Computed values

[r2SCAN + spin-orbit coupling] Mn2Si2Zr (No. 139): μ_orb of Zr (spins ∥ c) = -0.003 μB, μ_orb of Mn (spins ∥ c) = 0.021 μB, mL(Zr) with spins along the a direction = -0.012 μB, mL(Mn) with spins along the a direction = 0.026 μB
[r2SCAN + spin-orbit coupling] LaHfFe10 (Pmmm): μ_orb of La (spins ∥ c) = -0.015 μB, μ_orb of Hf (spins ∥ c) = -0.055 μB, orbital magnetic moment of lanthanum with spins along the b axis = -0.014 μB, orbital magnetic moment of hafnium with spins along the b axis = -0.057 μB
[r2SCAN + spin-orbit coupling] FeTi3 (No. 63): orbital magnetic moment of iron with spins along the b axis = 0.025 μB, μ_orb of Fe (spins ∥ c) = 0.026 μB
[r2SCAN + spin-orbit coupling] Br2EuH2Sr (No. 99): μ_orb of Eu (spins ∥ c) = -0.022 μB, mL(Eu) with spins along the a direction = -0.013 μB
[r2SCAN + spin-orbit coupling] In3MoPd12 (No. 123): μ_orb of Mo (spins ∥ c) = 0.000 μB, mL(Mo) with spins along the a direction = -0.006 μB
[r2SCAN + spin-orbit coupling] Co2NiPd6 (Fmmm): mL(Co) with spins along the a direction = 0.083 μB, mL(Ni) with spins along the a direction = 0.075 μB
[r2SCAN + spin-orbit coupling] CoMnNbPt (No. 47): μ_orb of Mn (spins ∥ c) = 0.004 μB, μ_orb of Co (spins ∥ c) = 0.043 μB, μ_orb of Pt (spins ∥ c) = 0.001 μB, orbital magnetic moment of manganese with spins along the b axis = 0.021 μB
[r2SCAN + spin-orbit coupling] AlCu4Mn (No. 65): orbital magnetic moment of manganese with spins along the b axis = 0.013 μB, μ_orb of Mn (spins ∥ c) = 0.009 μB